DFT results

HfNi2Cu (I4/mmm, tetragonal), (100)-oriented surface, 7.5 Å thick by AM05 => vacuum work function 3.77 eV
BaCaMgTe3 (Cmcm, orthorhombic), Ca_Mg^0 center, 36 atoms per supercell by GW (G₀W₀@PBEsol) => theoretical widest band gap in the vicinity of the Fermi level 2.404 eV, theoretical occupied-unoccupied gap 2.404 eV
BaAuSbSe3 (P2_1/m, monoclinic), (010)-oriented surface, 6.1 Å thick by r2SCAN+SOC => valence band maximum below the vacuum level 4.78 eV
Cd2HgS2Se (Imm2), (010) surface, 6.3 Å film by DFT-HSE06 => valence band maximum below the vacuum level 6.05 eV